Formula  Symmetry  measured  Theory  Remark  Energy of formation [eV per atom]
wurtzite CdO  -  CdO (monteponite, Fm-3m): formation enthalpy -61.7 kcal/mol (298 K)  PBEsol+D3  -  -1.09
Ir-Pt-Sn compound IrPtSn4  P4/mmm  -  DFT (PBEsol)  -  -0.42
strontium lead copper oxide (Sr3PbCu2O6)  C2  -  DFT (PBEsol)  -  -1.84
BiSb3S2Se2Te2  Cm  -  rev-vdW-DF2  -  -0.29
Sr3Hf2O7  Ccce  -  r²SCAN+D3(BJ)  -  -3.58
CaCuAs  P-62m  -  DFT-LDA  doubtful: it includes the strain energy of another functional's geometry  -0.78
Ti-Mn-Pd compound Ti3MnPd4  P4/mmm  -  WC  doubtful: it includes the strain energy of another functional's geometry  -0.55
Fe-Co-Ni compound Fe8Co5Ni3  P4mm  -  HSE06 hybrid DFT  -  -0.34
lutetium telluride (Lu2Te3)  R-3  -  PET-OMAD-S (machine-learned potential)  -  -1.11
Ba4Y4SbAs3  Amm2  -  vdW-DF-C09  doubtful: it includes the strain energy of another functional's geometry  -1.00
magnesium molybdenum fluoride (MgMoF6)  C2/m  -  DFT-LDA  doubtful: it includes the strain energy of another functional's geometry  -2.95
barium strontium aluminum sulfide (BaSrAl4S8)  C222  -  PET-MAD-S 1.6 (machine-learned potential)  -  -1.74
Ca6Sc2N2BiSb3  C2  -  r2SCAN meta-GGA  -  -1.35
Sr4CaCdN2Bi2  P4/mmm  -  SevenNet-l3i5 (machine-learned potential)  -  -0.78
Rb2WBr6  Fm-3m  formation enthalpy -1106 kJ/mol (single crystal, 298 K)  DFT (PBEsol)  -  -1.17
Co-Al compound CoAl3  P6_3/mmc  CoAl3 (phase not stated): formation enthalpy -36.4 kcal/mol (298 K)  BEEF-vdW  -  -0.38